First-principles data

Q: What does r2SCAN+rVV10 give for RbFe2Cl2F5 (space group P4/mbm, No. 127)?
A: The shear modulus is 33 GPa and the Young's modulus is 75 GPa.

Task: estimate the r²SCAN result for LiRuIn2 (space group Fm-3m, No. 225).
Answer: density 8.30 g/cm³, energy above competing phases 54 meV/atom, cohesive energy 3.38 eV/atom and states at Fermi level 0.49 per eV per atom

Task: estimate the r2SCAN+rVV10 result for KMnHO (space group Cmce, No. 64).
Answer: formation energy -1.12 eV/atom

Task: estimate the PBE result for V2Fe5 (space group P6/mmm).
Answer: theoretical band gap 0.00 eV

Task: estimate the r²SCAN result for FrRbHfF6 (space group P63mc, No. 186).
Answer: theoretical band gap 7.81 eV

Task: estimate the r²SCAN result for Ir2MnAl (space group Pm-3m).
Answer: gain of a non-collinear order over the lowest collinear one 0.0 meV per magnetic atom, gain of a non-collinear order with the crystal held 2.2 meV per magnetic atom, gain of a non-coplanar order over the lowest flat or collinear one 0.0 meV per magnetic atom, gain of the lowest order found, collinear or not, over the try's own 0.0 meV per magnetic atom, net moment per magnetic atom with spins free to turn 0.00 μB and magnetisation with spins free to turn 0.00 T

Task: estimate the r²SCAN result for LiBe2BC2 (space group I4/mmm, No. 139).
Answer: formation energy -0.14 eV/atom

Task: estimate the r²SCAN result for Ti3FeOs4 (space group Im-3m, No. 229).
Answer: magnetic moment 0.00 μB/atom